First-principles data

r2SCAN gives orthorhombic tantalum monoboride (#63) a number of electrons in occupied 5d states per Ta atom of 3.9, an occupied Ta 5d band centre relative to EF of -3.53 eV, a number of electrons in occupied 2p states per B atom of 2.5 and an occupied B 2p band centre relative to EF of -4.96 eV.

r2SCAN+U predicts that tetragonal AlNiLiF6 (#102) has a number of electrons in occupied 3d states per Ni atom of 8.1, a Ni 3d-band center vs. VBM (occupied states) of -1.35 eV, a number of electrons in occupied 3p states per Al atom of 0.5, an Al 3p-band center vs. VBM (occupied states) of -4.25 eV, a number of electrons in occupied 2p states per F atom of 5.7 and a F 2p-band center vs. VBM (occupied states) of -2.91 eV.